Simulation summary

According to DFT-PBEsol, Cu on Mg's site in MgO (Fm-3m) (charge -1) has an onsite force constant Φ_ii of the copper atom along any direction of 2.9 eV/Å².
According to scalar-relativistic PBE0, an isolated neutral As–Pd atom pair (lowest electronic state found, spin-unrestricted) (remark: unlike r2SCAN's) has a net number of unpaired electrons at 1.6 Å of 3 and a net number of unpaired electrons at 1.8 Å of 3.
At the ωB97M-V//ωB97X-D3(BJ) level, the gas-phase dissociation Pt(MeCp)Me3⁺ → Pt(MeCp)Me2⁺ + CH3 (remark: not checked against measurements) shows a 0 K dissociation energy of 1.41 eV.
According to r2SCAN+rVV10, the band of the O-H stretch of weakly hydrogen-bonded OH bonded to Si (one mode per cell) at the reacting site after the step O-H* + Si(nPr)Cl3 → O-Si(nPr)Cl2* + HCl on amorphous SiO2 surface model (OH coverage = 4.1 nm⁻²) (1.5 nm² cell) (remark: such values missed their lab check in r2SCAN+rVV10; one small patch, and a learned potential made the glass; the product may have lower forms) has a ν̃_harm of 3671 cm-1 and a harmonic frequency with H replaced by D of 2675 cm-1.